{"compound": "Al2AsSb", "space_group": "R3m", "method": "HSE06 hybrid DFT", "calculated VBM–CBM gap [eV]": 1.3}
{"compound": "Si2Y", "space_group": "I4/mmm", "method": "HSE06 hybrid DFT", "calculated VBM–CBM gap [eV]": 0.0, "experimental value": "Si2Y (phase not stated): band gap 0 eV (metallic, no gap)"}
{"compound": "Hf6Se3Te", "space_group": "Amm2", "method": "HSE12", "calculated VBM–CBM gap [eV]": 0.0}
{"compound": "Pb3SeTe3Zn", "space_group": "Cm", "system": "on the lattice of Cd3ZnSeTe3", "method": "vdW-DF-cx", "calculated VBM–CBM gap [eV]": 0.4}
{"compound": "ringwoodite (Mg2O4Si)", "system": "-3.6% biaxial strain in the (001) plane, other dimensions held", "method": "PBE0-1/3", "calculated VBM–CBM gap [eV]": 9.4, "experimental value": "unstrained Mg2O4Si (forsterite, Pnma): band gap 8.4 eV (single crystal)"}
{"compound": "AgIn2PSe2", "space_group": "I-4m2", "system": "-1% biaxial strain in the (001) plane", "method": "CAM-B3LYP", "calculated VBM–CBM gap [eV]": 3.6}
{"compound": "Al3InN5Sc", "space_group": "R3m", "system": "+2.4% uniaxial strain along [0001], other dimensions held", "method": "HSE06 hybrid DFT", "calculated VBM–CBM gap [eV]": 2.5}
{"compound": "AuGeSrZn2", "space_group": "I4mm", "system": "on the lattice of CaAuZn2Ge", "method": "MS2", "calculated VBM–CBM gap [eV]": 0.0}
{"compound": "NaRhSe2", "space_group": "R-3m", "method": "DD-RSH-CAM", "calculated VBM–CBM gap [eV]": 1.6}
{"compound": "IrTa2", "space_group": "I4/mmm", "system": "on the lattice of Zr2Ir", "method": "r2SCAN+D3(BJ)+SOC", "calculated VBM–CBM gap [eV]": 0.0}
{"compound": "BaCaSr2Te4", "space_group": "P2/m", "method": "HSE06 hybrid DFT", "calculated VBM–CBM gap [eV]": 2.4}
{"compound": "As2SeTe2", "space_group": "Immm", "method": "HSE06 hybrid DFT", "calculated VBM–CBM gap [eV]": 0.0, "experimental value": "As2SeTe2 (amorphous): optical gap 1.2 eV (absorption gap extrapolated to 0 K)"}
{"compound": "MnSn4", "space_group": "Fmmm", "method": "LDA+SOC", "calculated VBM–CBM gap [eV]": 0.0}
{"compound": "Pb3SSnTe3", "space_group": "R3m", "method": "r2SCAN+rVV10", "calculated VBM–CBM gap [eV]": 0.5}
{"compound": "ClLaS", "space_group": "Pnma", "method": "HSE06 hybrid DFT", "calculated VBM–CBM gap [eV]": 2.7}
{"compound": "GaGeMn", "space_group": "P4/nmm", "system": "-2.4% uniaxial strain along [100]", "method": "vdW-DF", "calculated VBM–CBM gap [eV]": 0.0}
{"compound": "Cl6MgZn2", "space_group": "C2/m", "method": "rVV10", "calculated VBM–CBM gap [eV]": 3.9}
{"compound": "CdSeTe3Zn3", "space_group": "R3m", "method": "DFT-LDA", "calculated VBM–CBM gap [eV]": 0.6}
{"compound": "Cu2MgRh", "space_group": "P4/mmm", "method": "HISS", "calculated VBM–CBM gap [eV]": 0.0}
{"compound": "MgO3Ti", "space_group": "R32", "method": "HSE06 hybrid DFT", "calculated VBM–CBM gap [eV]": 3.5, "experimental value": "MgO3Ti (R-3): band gap 3.7 eV (298 K)"}
{"compound": "Ta4Ti3W2", "space_group": "P-3m1", "system": "on the lattice of Ta4W2Mo3", "method": "HSE03", "calculated VBM–CBM gap [eV]": 0.0}
{"compound": "AsK2Mg2P", "space_group": "P21/m", "system": "2 + 2 superlattice", "method": "evGW0@PBEsol", "calculated VBM–CBM gap [eV]": 2.3}
{"compound": "CuAsN2", "space_group": "I-42d", "method": "HSE06 hybrid DFT", "calculated VBM–CBM gap [eV]": 1.6}
{"compound": "CdLi2SnTe4", "space_group": "I-42m", "method": "r2SCAN meta-GGA", "calculated VBM–CBM gap [eV]": 1.2}
{"compound": "Al3InSb4", "space_group": "P3m1", "method": "DFT (PBEsol)", "calculated VBM–CBM gap [eV]": 0.6}
{"compound": "CsI6LaNa2", "space_group": "R3", "method": "DFT (PBEsol)", "calculated VBM–CBM gap [eV]": 3.1}
{"compound": "Ga3N4Y", "space_group": "I-42m", "system": "on the lattice of InGa3N4", "method": "HSE12", "calculated VBM–CBM gap [eV]": 3.6}
{"compound": "Y2H2Te3Se", "space_group": "Pm", "method": "DFT-LDA", "calculated VBM–CBM gap [eV]": 0.5}
{"compound": "HfS8SnV2", "space_group": "P2/m", "method": "PBEsol+DMFT", "calculated VBM–CBM gap [eV]": 0.0}
{"compound": "BaHfBi2O8", "space_group": "C2/m", "method": "HISS", "calculated VBM–CBM gap [eV]": 2.8}
{"compound": "Pb2SSe4TeZn4", "space_group": "Cm", "system": "on the lattice of Zn4Hg2Se4TeS", "method": "DFT (PBEsol)", "remark": "doubtful: the gap is so narrow that the bands may be crossed or inverted", "calculated VBM–CBM gap [eV]": 0.0}
{"compound": "Au2B", "space_group": "Pnnm", "method": "HSE06 hybrid DFT", "calculated VBM–CBM gap [eV]": 0.0}